Computed values

Q: What does HSE06 give for nitrogen substituting for oxygen in amorphous indium zinc oxide with In:Zn = 1:5 (at an O site originally bonded to Zn at 1.94 Å, Zn at 1.96 Å, Zn at 1.96 Å, Zn at 2.03 Å) (remark: a learned potential made the glass; not checked against measurements, and a related check on crystals missed; one site in one model)?
A: The (-/+) charge transition level above the VBM is 1.38 eV.

Q: What does r2SCAN+rVV10 give for rocksalt MgO (stress-free, space group Fm-3m) (remark: not checked against measurements)?
A: The shortest pseudocubic lattice constant is 4.187 Å, the middle pseudocubic lattice constant is 4.187 Å, the longest pseudocubic lattice constant is 4.187 Å, the volume per f.u. is 18.35 Å^3 and the maximum displacement from an ideal lattice site is 0.00 angstrom.